Calculated properties

Within HSE06 hybrid DFT, Sr2MnO3S [P4/nmm] is found to have a calculated band gap of 0.0 eV.
Within r2SCAN meta-GGA, Hf2Ta3Ru [P63/mmc] is found to have an interband ε2 (3 eV) of 14 and an interband ε2 (5 eV) of 9.6.
Within r2SCAN+U, Cu5Mn2O10 [P-1, #2] is found to have an energy of formation of -1.0 eV/atom.
ScAgBi2 [P4/mmm, #123] was studied in r2SCAN meta-GGA, where its electrons per atom (filled shells, Sc 3d) equals 1.9, its band centre from the Fermi level (filled shells, Sc 3d) equals -1.88 eV, its electrons per atom (filled shells, Ag 4d) equals 9.8, its band centre from the Fermi level (filled shells, Ag 4d) equals -5.05 eV, its electrons per atom (filled shells, Bi 6s) equals 1.8 and its band centre from the Fermi level (filled shells, Bi 6s) equals -11.24 eV.